Simulation summary

m-HfO₂, Al_Hf–Y_Hf by hybrid DFT (HSE06) (remark: the host may rearrange around Al_Hf–Y_Hf(0); the host may rearrange around Al_Hf(+1)) => complex binding energy (Al_Hf⁺ + Y_Hf⁻ ⇌ (Al_Hf-Y_Hf)⁰, positive = bound) 1.70 eV
monoclinic O₂Zr, Ta_Zr–Y_Zr by PBE0 => complex binding energy (Ta_Zr⁺ + Y_Zr⁰ ⇌ (Ta_Zr-Y_Zr)⁺, positive = bound) 0.11 eV, complex binding energy (Ta_Zr⁺ + Y_Zr⁻ ⇌ (Ta_Zr-Y_Zr)⁰, positive = bound) 0.26 eV, complex binding energy (Ta_Zr⁰ + Y_Zr⁻ ⇌ (Ta_Zr-Y_Zr)⁻, positive = bound) 0.08 eV